| Crystal | Space group | Functional | Average volume per atom [Å³ per atom] |
|---|---|---|---|
| MgPt₂In | I4/mmm | r2SCAN-L | 16.8 |
| Y₂SbSe | C2/m | OFR2 | 26.2 |